Calculated properties

Compound & Space group & Method & Result \\
\hline
tetragonal PtRh$_5$Fe$_2$ & I4/mmm, No. 139 & r2SCAN & E$_{form}$ -0.15 eV/atom \\
cubic SnRhNiSc & F-43m, No. 216 & r2SCAN & net magnetic moment μ 0.00 Bohr magnetons per atom \\